Within DFT (r2SCAN), InNbSeS [P3m1] is found to have a modulus of the sulfur nuclear quadrupole coupling e²Qq/h of 2.38 MHz and a highest nuclear quadrupole resonance frequency of sulfur of 1.19 MHz.
Within DFT (r2SCAN), Ba3Au4Sn2 [C2/m] is found to have an unscreened plasma frequency of 2.64 eV, a root-mean-square Fermi velocity of 3.51 ×10⁵ m/s, a ρ0λ product of 31.2 ×10⁻¹⁶ Ω m², a minimum plasma frequency of 1.28 eV, a largest intraband plasma frequency of 3.50 eV and a ρλ product along the best axis of 18.2 ×10⁻¹⁶ Ω m².